Computed values

Bi<sub>2</sub>GeSe<sub>2</sub>Te<sub>2</sub> (Imm2, orthorhombic) by revTPSS (remark: doubtful: it includes the strain energy of another functional's geometry) => formation energy per atom -0.18 eV atom⁻¹
ordered K<sub>1.5</sub>Li<sub>1.5</sub>P<sub>0.5</sub>As<sub>0.5</sub> (R3m, rhombohedral) by GGA-PBE (remark: doubtful: it includes the strain energy of another functional's geometry) => formation energy per atom -0.48 eV atom⁻¹
Al<sub>2</sub>BGaN<sub>4</sub> (P-6m2, hexagonal) by PBE+D3(BJ) => formation energy per atom -0.37 eV atom⁻¹
AlBa<sub>3</sub>O<sub>7</sub>P (P6<sub>3</sub>mc, hexagonal) by GGA-PBE => formation energy per atom -2.76 eV atom⁻¹
In<sub>5</sub>LiSe<sub>8</sub> (F-43m, cubic) by GGA-PBEsol => formation energy per atom -0.59 eV atom⁻¹
Co<sub>6</sub>Pt<sub>3</sub>TaTi<sub>2</sub> (Pmm2, orthorhombic) by PET-OMat-S (machine-learned potential) => formation energy per atom -0.47 eV atom⁻¹
Re<sub>3</sub>S<sub>3</sub>Se<sub>5</sub>W (Pm, monoclinic) by DFT-LDA (remark: doubtful: it includes the strain energy of another functional's geometry) => formation energy per atom -0.43 eV atom⁻¹
Al<sub>4</sub>B<sub>7</sub>GaN<sub>12</sub> (P3m1, trigonal) by vdW-DF-cx (remark: doubtful: it includes the strain energy of another functional's geometry) => formation energy per atom -1.21 eV atom⁻¹
BiTiO3 (R3m) by r2SCAN meta-GGA => formation energy per atom -2.18 eV atom⁻¹
C<sub>2</sub>CdPt (P4/nmm, tetragonal) by revPBE (remark: doubtful: it includes the strain energy of another functional's geometry) => formation energy per atom 0.87 eV atom⁻¹
N<sub>2</sub>O<sub>3</sub>Si<sub>3</sub> (Cmc2<sub>1</sub>, orthorhombic) by DFT-LDA (remark: doubtful: it includes the strain energy of another functional's geometry) => formation energy per atom -2.09 eV atom⁻¹
In7AlN7As (Pm) by GGA-PBEsol => formation energy per atom -0.08 eV atom⁻¹